Computed values

Calculations on tetragonal Rb₅Ba₂O (I-4m2, #119) with r²SCAN+rVV10 yield a total magnetic moment per atom of 0.00 μB per atom.